Simulation summary

Crystal, System, Method, Remark, "Infrared intensity I⊥ (per cell, field perpendicular to the surface plane) [km/mol]"
bare Mo(110) surface, "band of the symmetric Mo-Si stretch of SiH bonded to four Mo (one mode per cell) at the reacting site after the step SiH3* → SiH2* + H* (earlier: SiH4 dissociates at its bond to H), cell area 1.1 nm²", rev-vdW-DF2, not checked against measurements; the product may have lower forms, 1.4
hydroxylated m-HfO2(-111) with 2.3 terminal and 2.3 bridging OH groups per nm², "band of the O-H stretch of hydrogen-bonded OH bonded to Hf and In (one mode per cell) at the reacting site after the step O-H* + InMe3 → O-InMe2* + CH4, cell area 1.3 nm²", rev-vdW-DF2, not checked against measurements; the product may have lower forms, 0.0